Calculated properties

We ran r²SCAN+rVV10 on orthorhombic MnNiSeS (Pmm2) (SL with (m, n) = (3, 3)) and found that its volume is 17.1 Å3/atom.
When tetragonal Zr$_4$CoPt (I422) is calculated with vdW-DF2 (remark: doubtful: it includes the strain energy of another functional's geometry), the E$_f$ is -0.45 eV atom⁻¹.
When monoclinic Na$_4$SiGeO$_6$ (Cm) (SL with (m, n) = (1, 1)) is calculated with SOGGA, the transverse elastic wave velocity in the polycrystal is 3.229 km/s and the θ$_D$^el is 451.3 K.
We ran r²SCAN on cubic ordered BaMg$_{0.75}$Cd$_{0.25}$ (Im$\bar{3}$m) and found that its lattice parameter along the a axis is 8.682 Å, its density is 3.728 g/cm3, its mean NN distance is 3.759 Å and its average distance from Ba to its 8 nearest neighbors is 3.759 Å.
When cubic Au (gold) (Im$\bar{3}$m) is calculated with PBEsol, the average DOS within approximately ±0.4 eV of the Fermi level is 0.277 states/eV per atom, the elastic constant C$_{11}$ is 168.1 GPa, the elastic constant C$_{12}$ is 178.2 GPa and the elastic constant C$_{44}$ is 72.52 GPa.
We ran HSE06 on hexagonal AgCuIn$_2$ (P$\bar{6}$m2) and found that its calculated energy gap is 0.00 eV.
When a 2D slab of BSe (boron monoselenide) (two monolayers stacked with a 180° twist, selenium above selenium) is calculated with HISS, the ionization potential is 6.42 eV.
We ran rev-vdW-DF2 on a sheet of NbS2H (two layers, turned 180°, S over S) and found that its electron affinity is 4.54 eV.
When tetragonal LiLa$_2$AuO$_2$Te$_2$ (P$\bar{4}$m2) is calculated with r²SCAN, the CBM effective mass is 2.87 mₑ.
We ran PBEsol on tetragonal Tm$_2$PdPtSb$_2$ (P$\bar{4}$m2) (SL with (m, n) = (1, 1)) and found that its net spin moment is 0.53 Bohr magnetons per atom.
We ran PBEsol on monoclinic ordered Ba$_{0.5}$Sr$_{0.5}$Pb$_2$ (P2$_1$/m) (SL with (m, n) = (2, 2)) and found that its volume is 35.1 Å3/atom.
When orthorhombic Zr$_3$CuAuIn (Pmma) (SL with (m, n) = (2, 2)) is calculated with r²SCAN, the average DOS within approximately ±0.4 eV of the Fermi level is 0.858 states/eV per atom.
We ran PET-OMat-S (machine-learned potential) on tetragonal ScTiGe (P4/nmm) and found that its E$_f$ is -0.72 eV atom⁻¹.
When a sheet of ZrSeHI (two layers, parallel, Se over H) is calculated with r²SCAN, the calculated energy gap is 0.47 eV.
We ran PBEsol on AgAu (Pmma) (1 + 1 superlattice) and found that its volume is 16.8 Å3/atom.
We ran rev-vdW-DF2 on tetragonal CaCdGa$_3$ (I$\bar{4}$m2) and found that its average DOS within approximately ±0.4 eV of the Fermi level is 0.243 states/eV per atom.
We ran r²SCAN on monoclinic Rb$_2$SrCaAsP (Pm) (SL with (m, n) = (2, 2)) and found that its incompressibility is 22 GPa.
We ran r²SCAN on CuCrTe2 (R-3m) and found that its E$_f$ is -0.17 eV atom⁻¹.
We ran PBEsol on tetragonal CaMgPb$_2$P$_4$ (I$\bar{4}$) (SL with (m, n) = (1, 1)) and found that its CBM effective mass is 0.11 mₑ.
We ran r²SCAN+D3(BJ) on a 2D slab of InSb$_2$Se (parallel bilayer, Sb-on-Se stacking) and found that its average DOS within approximately ±0.2 eV of the Fermi level is 0.417 states/eV per atom and its interlayer binding energy of the bilayer is 0.305 J/m^2.
When Ba2CPNBr2 (Cm) is calculated with HSE06, the calculated energy gap is 3.70 eV.
When tetragonal MnB (manganese monoboride) (I4$_1$/amd) is calculated with HSE06, the net spin moment is 1.20 Bohr magnetons per atom. When MnB (Pnma) is measured, the saturation moment per atom is 0.96 μB (0 K).
We ran SevenNet-l3i5 (machine-learned potential) on trigonal ordered GaSb$_{0.5}$As$_{0.5}$ (P3m1) (SL with (m, n) = (3, 3)) and found that its volume is 26.5 Å3/atom.
We ran MACE-MPA-0 (machine-learned potential) on orthorhombic Ti$_2$AgAu (Pmm2) (SL with (m, n) = (1, 1)) and found that its incompressibility is 121 GPa.